Computed values

We ran hybrid DFT (HSE06) on Ba₃Ag₂O₅ in Pbca, #61 and found that its calculated least direct gap is 1.68 eV.
We ran hybrid DFT (HSE06) on SrBiSbO6 in P312 and found that its calculated least direct gap is 3.60 eV, its calculated band gap with spin-orbit coupling is 3.49 eV, its density is 6.24 g/cm³ and its energy above competing phases is 16 meV/atom.
We ran r²SCAN+U on CuNiVO₄ in Cmcm, #63 and found that its calculated least direct gap is 1.52 eV.
When Bi₂O₃ in P4₂/n, #86 is calculated with DFT (r2SCAN), the calculated least direct gap is 2.10 eV. Experiment gives Bi2O3 (β, tetragonal, P-421c) a band gap of 2.58 eV.
When Ba₂AlTaO₆ in Fm3̄m, #225 is calculated with hybrid DFT (HSE06), the calculated least direct gap is 5.18 eV and the calculated band gap with spin-orbit coupling is 5.08 eV.
When Ga3Al5O12 in R3c is calculated with hybrid DFT (HSE06), the calculated least direct gap is 6.41 eV and the calculated band gap with spin-orbit coupling is 6.32 eV.
We ran hybrid DFT (HSE06) on KHf₂N₃ in P6₃/mmc, #194 and found that its calculated least direct gap is 3.55 eV and its calculated band gap with spin-orbit coupling is 2.71 eV.
When Cs₂Sr₃Ti₄O₁₁F₂ in Fmm2, #42 is calculated with hybrid DFT (HSE06), the calculated least direct gap is 4.08 eV.